First-principles data

## orthorhombic Zr4CN in Cmmm
HSE06 hybrid DFT results
volume: 16.4 Å³/atom

## rhombohedral Al5As2Sb3 in R-3m, (11-20) biaxial strain, ε = -1%
PET-OMAD-S (machine-learned potential) results
volume: 20.6 Å³/atom

## tetragonal Ta7Pt in I4/mmm, -1.5% uniaxial strain parallel to [100]
EAM (force field) results
volume: 17.8 Å³/atom

## SrSn4Se5 in Immm, -1% uniaxial strain along [010]
r2SCAN meta-GGA results
volume: 27.9 Å³/atom

## trigonal Hf2TiSiC4 in P3m1, under 8 GPa
SevenNet-l3i5 (machine-learned potential) results
remark: doubtful: it relaxed to a cell whose proportions differ from the given one's by over 8%
volume: 13.0 Å³/atom

## Co4NiPd3Si4 in I-42m
PET-OMat-S (machine-learned potential) results
volume: 13.1 Å³/atom

## Pt5Ag in Cmmm
HISS+SOC results
volume: 15.3 Å³/atom

## orthorhombic InAl4Sb5 in Imm2
DFT (PBEsol) results
volume: 30.2 Å³/atom